Computed values

When CH3CH2I* dissociation to CH3CHI* + H* on PF3/Ir(111) with 2.9 PF3 species/nm² (supercell area of 1.03 nm²) is calculated with harmonic transition-state theory on rev-vdW-DF2 (remark: this method missed its lab check on clean surfaces' barriers; an adsorbed state may be short-lived; further bonds break past the saddle), the log₁₀(k_−1/s⁻¹), reverse step, per site with θ = 1 for each reacting adsorbate, T = 300 °C is 5.9.